Calculated properties

2H-WSe2, substitutional magnesium impurity at the tungsten site | r2SCAN+rVV10 with HSE06 band edges | zero-phonon line for hole capture in charge state -2: 1.07 eV | reorganisation energy λ for hole capture by a centre of charge -2: 0.04 eV | emission linewidth at 300 K for hole capture by the -2 charge state: 0.11 eV
AlSb (F-43m), interstitial As | r2SCAN+rVV10 with HSE06 band edges (remark: a lower state may be missing; a charge may not be stable) | ZPL of the conduction-band-to-defect transition (initial charge state 0): 0.98 eV | lattice reorganization energy λ (e⁻ capture, initial q = 0): 0.15 eV | average vibrational quantum for electron capture by a centre of charge 0: 32 meV | lower bound on the electron–phonon coupling strength (Huang–Rhys S) for electron capture at defect charge 0: 4.7 | classical electron capture barrier for charge state 0: 1.14 eV | emission linewidth at 300 K for electron capture by the 0 charge state: 0.22 eV
rutile (TiO2), interstitial aluminum atom | DD-RSH-CAM (remark: a lower state may be missing; this method missed its lab check on levels) | zero-phonon line for hole capture in charge state +2: 3.33 eV | reorganisation energy λ for hole capture by a centre of charge +2: 1.16 eV | avg. phonon energy (h⁺ capture at q = +2): 80 meV | lower bound on the electron–phonon coupling strength (Huang–Rhys S) for hole capture at defect charge +2: 14.4 | classical energy barrier for hole capture by multiphonon emission at charge +2: 1.02 eV | luminescence band maximum for radiative capture of a hole by the defect with charge +2: 2.17 eV
ZnTe, interstitial tantalum atom | HSE (remark: a lower state may be missing; this method missed its lab check on levels) | zero-phonon line for hole capture in charge state +1: 1.36 eV | reorganisation energy λ for hole capture by a centre of charge +1: 0.25 eV | avg. phonon energy (h⁺ capture at q = +1): 18 meV | lower bound on the electron–phonon coupling strength (Huang–Rhys S) for hole capture at defect charge +1: 14.1 | classical energy barrier for hole capture by multiphonon emission at charge +1: 1.21 eV | luminescence band maximum for radiative capture of a hole by the defect with charge +1: 1.11 eV
cubic BAs (F-43m), substitutional tantalum impurity at the boron site | r2SCAN with HSE06 band edges | ZPL of the conduction-band-to-defect transition (initial charge state +1): 1.06 eV
hexagonal MoTe2, substitutional arsenic impurity at the molybdenum site | DD-RSH-CAM (remark: this method missed its lab check on levels) | zero-phonon line for hole capture in charge state -1: 0.64 eV | reorganisation energy λ for hole capture by a centre of charge -1: 0.08 eV | luminescence band maximum for radiative capture of a hole by the defect with charge -1: 0.56 eV | emission linewidth at 300 K for hole capture by the -1 charge state: 0.15 eV
zinc-blende GaAs (F-43m), Ba on Ga's site | r2SCAN with HSE06 band edges (remark: this method missed its lab check on levels) | ZPL of the conduction-band-to-defect transition (initial charge state 0): 0.71 eV | lattice reorganization energy λ (e⁻ capture, initial q = 0): 0.35 eV | average vibrational quantum for electron capture by a centre of charge 0: 19 meV | classical electron capture barrier for charge state 0: 0.10 eV | emission linewidth at 300 K for electron capture by the 0 charge state: 0.32 eV
fluorite CaF2, substitutional vanadium impurity at the calcium site | HSE (remark: this method missed its lab check on levels) | zero-phonon line for hole capture in charge state 0: 5.52 eV | reorganisation energy λ for hole capture by a centre of charge 0: 2.11 eV | avg. phonon energy (h⁺ capture at q = 0): 45 meV | lower bound on the electron–phonon coupling strength (Huang–Rhys S) for hole capture at defect charge 0: 47.2 | classical energy barrier for hole capture by multiphonon emission at charge 0: 1.38 eV | luminescence band maximum for radiative capture of a hole by the defect with charge 0: 3.41 eV
In4AsP3 (P-43m), substitutional boron impurity at the phosphorus site, chemically ordered alloy | HSE | ZPL of the conduction-band-to-defect transition (initial charge state -1): 0.62 eV | lattice reorganization energy λ (e⁻ capture, initial q = -1): 0.26 eV | average vibrational quantum for electron capture by a centre of charge -1: 20 meV | lower bound on the electron–phonon coupling strength (Huang–Rhys S) for electron capture at defect charge -1: 12.8 | classical electron capture barrier for charge state -1: 0.13 eV | luminescence band maximum for radiative capture of an electron by the defect with charge -1: 0.36 eV
h-BN, substitutional lead impurity at the boron site | r2SCAN+rVV10 with HSE06 band edges + a polaron self-interaction correction (remark: this method missed its lab check on levels) | ZPL of the conduction-band-to-defect transition (initial charge state 0): 3.24 eV | lattice reorganization energy λ (e⁻ capture, initial q = 0): 0.54 eV | average vibrational quantum for electron capture by a centre of charge 0: 117 meV | classical electron capture barrier for charge state 0: 3.38 eV | emission linewidth at 300 K for electron capture by the 0 charge state: 0.60 eV
CuAu-ordered GaAlAs2 (P-4m2), substitutional copper impurity at the gallium site, chemically ordered alloy | DD-RSH-CAM (remark: may be too deep; this method missed its lab check on levels) | zero-phonon line for hole capture in charge state -2: 1.10 eV | reorganisation energy λ for hole capture by a centre of charge -2: 0.16 eV | avg. phonon energy (h⁺ capture at q = -2): 28 meV | lower bound on the electron–phonon coupling strength (Huang–Rhys S) for hole capture at defect charge -2: 5.4 | classical energy barrier for hole capture by multiphonon emission at charge -2: 1.45 eV | luminescence band maximum for radiative capture of a hole by the defect with charge -2: 0.95 eV
HfZrO4 (Cmmm), substitutional gold impurity at the hafnium site | r2SCAN with HSE06 band edges | zero-phonon line for hole capture in charge state -2: 2.76 eV | reorganisation energy λ for hole capture by a centre of charge -2: 1.00 eV | avg. phonon energy (h⁺ capture at q = -2): 66 meV | lower bound on the electron–phonon coupling strength (Huang–Rhys S) for hole capture at defect charge -2: 15.2 | classical energy barrier for hole capture by multiphonon emission at charge -2: 0.76 eV | emission linewidth at 300 K for hole capture by the -2 charge state: 0.66 eV